DFT results

With r²SCAN, we obtain for an O atom (bonded to 3 Ga at 1.82 to 2.09 Å) in amorphous In-Ga-Zn oxide (In:Ga:Zn = 1:2:1) (defect-free, quenched sample 4) (remark: such values missed their lab check; a learned potential made the glass) an electric quadrupole coupling constant C_Q of the O-17 nucleus of 5.79 MHz and an EFG asymmetry parameter η of 0.38.